Computed values

Compound & Space group & Method & Result \\
\hline
monoclinic GeSn$_5$Te$_7$ & C2/m & r2SCAN+rVV10 & mean Bader charge (Sn) 0.69 e; mean Bader charge (Ge) 0.44 e; mean Bader charge (Te) -0.56 e \\
monoclinic NbTa$_2$Ti$_8$ & C2/m & r2SCAN & mean Bader charge (Ti) 0.60 e; mean Bader charge (Ta) -1.68 e; mean Bader charge (Nb) -1.45 e \\
Cs2TiI2Cl4 & I4/mmm & r2SCAN+rVV10 & mean Bader charge (Cs) 0.86 e; mean Bader charge (Ti) 2.00 e; mean Bader charge (I) -0.53 e; mean Bader charge (Cl) -0.67 e \\
tetragonal Ba$_4$Cd$_3$Tl & I4/mmm & r2SCAN & mean Bader charge (Ba) 1.09 e; mean Bader charge (Cd) -1.02 e; mean Bader charge (Tl) -1.30 e \\
Ag6Zn4Al & Cmcm & r2SCAN & mean Bader charge (Ag) -0.39 e; mean Bader charge (Zn) 0.28 e; mean Bader charge (Al) 1.25 e \\
orthorhombic Ca$_2$Cu$_3$Zn$_4$ & Fmmm & r2SCAN & mean Bader charge (Ca) 1.33 e; mean Bader charge (Cu) -0.43 e; mean Bader charge (Zn) -0.34 e \\
Gd2W4O15 & P21/c & r2SCAN & mean Bader charge (Gd) 2.31 e; mean Bader charge (W) 3.01 e; mean Bader charge (O) -1.11 e \\
tetragonal Ag$_2$BiMg$_3$ & P4/mmm & r2SCAN & mean Bader charge (Mg) 1.51 e; mean Bader charge (Ag) -1.75 e; mean Bader charge (Bi) -1.04 e \\